{"formula": "Hf3S2Se2Te2", "sg": "C2/m", "xc": "r²SCAN+D3(BJ)", "energy of formation [eV/atom]": -1.47}
{"formula": "CdHgTe2", "sg": "P3m1", "case": "(11-20) surface, 9.1 Å film", "xc": "LDA", "mean distance to the nearest neighbour [Å]": 2.739, "distance between the film's outermost nuclei [Å]": 7.247, "shortest distance between two atoms [Å]": 2.719}
{"formula": "SnPbGe2Se4", "sg": "P4/mmm", "xc": "PBEsol", "energy of formation [eV/atom]": -0.30}
{"formula": "ordered ZnS0.25Se0.5Te0.25", "sg": "P3m1", "case": "(11-20) face, 4.1 Å thick film", "xc": "PET-MAD-S 1.6 (machine-learned potential)", "surface energy [J/m2]": 0.29}
{"formula": "CrZrN2", "sg": "P4/mmm", "xc": "MACE-MPA-0 (machine-learned potential)", "energy of formation [eV/atom]": -1.01}
{"formula": "ordered Hg0.25Mg0.75S0.75Se0.25", "sg": "P3m1", "case": "(11-20) face, 8.3 Å thick film", "xc": "PBE", "ionization energy [eV]": 6.07}
{"formula": "SrS", "case": "thin (001)-oriented layer, about 12 Å thick, with magnesium in place of the outermost strontium", "xc": "PBEsol", "electron affinity [eV]": 4.06}
{"formula": "ordered Hf0.5Zr0.5C", "sg": "R-3m", "case": "(11-20) face, 4.9 Å thick film", "xc": "PBEsol", "surface energy [J/m2]": 3.80}
{"formula": "WSiC2", "sg": "R3m", "case": "neutral C vacancy (4-fold site), 28-atom cell", "xc": "PBEsol", "density of states within about 0.4 eV of the Fermi level [states/eV per atom]": 0.403}
{"formula": "tetragonal perovskite BaTiO3", "xc": "PBE", "lattice constant a [Å]": 3.996, "lattice constant c [Å]": 4.227, "density [g/cm³]": 5.735, "mean distance to the nearest neighbour [Å]": 2.093, "mean distance from Ba to its 12 nearest neighbours [Å]": 2.885, "experimental value": "a = 3.99, c = 4.03 Å (tetragonal perovskite, 298 K, diffraction), density 6.01 g/cm³ (tetragonal, single crystal)"}
{"formula": "ordered TaAs0.5P0.5", "sg": "Imm2", "case": "(010) face, 10.1 Å thick film", "xc": "r2SCAN", "density of states within about 0.2 eV of the Fermi level [states/eV per atom]": 0.416}
{"formula": "ordered Cd0.5Zn0.25Hg0.25Se", "sg": "Pc", "xc": "AM05", "remark": "doubtful: it includes the strain energy of another functional's geometry", "energy of mixing from CdHgSe2 and CdZnSe2 in the Pmn21 structure [meV/atom]": 6.044}
{"formula": "ordered ZnS0.5Se0.5", "sg": "P-4m2", "case": "neutral Zn self-interstitial, vs. pure elements, 32 atoms/cell", "xc": "MACE-MPA-0+D3(BJ) (machine-learned potential)", "defect formation energy [eV]": 2.11}
{"formula": "LuGe2NbO8", "sg": "I-4m2", "xc": "WC", "calculated band gap [eV]": 2.80}
{"formula": "L11 PtCu", "sg": "R-3m", "case": "(10-10) face, 4.7 Å thick film", "xc": "PBE", "surface energy [J/m2]": 1.77}
{"formula": "ordered Ba0.5Sr0.5ZrO3", "sg": "Fm-3m", "xc": "PBE", "shear modulus (Hill average) [GPa]": 91.49, "Young's modulus (Hill average) [GPa]": 228.4, "highest zone-centre vibration of the computed cell [cm⁻¹]": 792.6, "Poisson's ratio (Hill average)": 0.248, "longitudinal speed of sound in a polycrystal [km/s]": 6.977, "transverse speed of sound in a polycrystal [km/s]": 4.036}